{"formula": "bare Mo(110) versus amorphous SiO2 with 4.1 OH per nm²", "case": "initial uptake of MoO2Cl2 after the inhibitor butanoic acid (100 Pa; a full layer wherever it stays), precursor at 10 Pa", "xc": "transition-state theory on rev-vdW-DF2//r2SCAN+rVV10 (no better than guessing on published processes)", "remark": "this method missed its lab check on sticking probabilities; first steps on ideal surfaces, not a film's selectivity; one patch of a glass that a learned potential made; the slab has a lower form; this approach missed its lab check on selectivity; uptake on SiO2 is rough", "log10[uptake rate on Mo(110) / uptake rate on SiO2] at 250 °C": 10.1}